Computed values

* Ga2SrBa3Sb2O12 (space group P63mc): r²SCAN bulk modulus 147 GPa